When a film of cubic AlP (110) on cubic TiPtSn (110) is calculated with r2SCAN+rVV10, the work per unit area to separate the interface into two free surfaces is 1.78 J m-2, the minimum interfacial distance is 2.43 angstrom and the interfacial dipole is 0.27 eV.
When P63/mmc InGaO3(0001) on Cm ScAl3N4(010) [wurtzite (11-20)] is calculated with r2SCAN+rVV10, the work per unit area to separate the interface into two free surfaces is 2.72 J m-2, the minimum interfacial distance is 1.72 angstrom and the interfacial dipole is 0.13 eV.
We ran r2SCAN+rVV10 on Cmcm Al2TiO5(010) on Amm2 BaTiO3(010) and found that its work per unit area to separate the interface into two free surfaces is 1.33 J m-2, its minimum interfacial distance is 1.83 angstrom and its interfacial dipole is 1.81 eV.
When Al (111)/La2SiO5 (−101) is calculated with r2SCAN+rVV10 (remark: this method failed its lab check), the reversible work per unit area to separate the interface into two free surfaces is 0.95 J m-2, the interfacial work of adhesion (bounded above by 2γ of the metal) is 0.95 J m-2 and the contact angle (CA) is 94 °.
We ran r2SCAN+rVV10 on a film of hexagonal Ru (0001) on cubic PaN (111) and found that its work per unit area to separate the interface into two free surfaces is 5.10 J m-2, its minimum interfacial distance is 2.51 angstrom and its contact potential difference V_CPD is 1.96 eV.
When a film of orthorhombic WTe2 (001) on hexagonal Nb4AlC3 (0001) is calculated with r2SCAN+rVV10, the work per unit area to separate the interface into two free surfaces is 1.79 J m-2, the minimum interfacial distance is 2.71 angstrom and the contact potential difference V_CPD is 0.12 eV.
When Ir(111) on HfO2(210) (polar orthorhombic hafnia structure) is calculated with r2SCAN+rVV10 (remark: this method failed a lab check: a work of adhesion's change between two substrates), the reversible work per unit area to separate the interface into two free surfaces is 1.51 J m-2, the interfacial work of adhesion (bounded above by 2γ of the metal) is 1.51 J m-2 and the contact angle (CA) is 119 °.
We ran r2SCAN+rVV10 on CuZn (110)/ε-TaN-structured TaN (11−20) and found that its reversible work per unit area to separate the interface into two free surfaces is 1.70 J m-2, its interfacial work of adhesion (bounded above by 2γ of the metal) is 1.70 J m-2, its contact angle (CA) is 87 ° and its film–substrate separation is 1.95 angstrom.